Calculated properties

| crystal | symmetry | system | functional | result |
|---|---|---|---|---|
| TiNbMoGe | P4mm | - | HSE | bulk elastic modulus 191 GPa |
| Ta2ZnAl | Amm2 | biaxially strained by +3% in the (001) plane | HSE | theoretical bandgap energy 0.00 eV |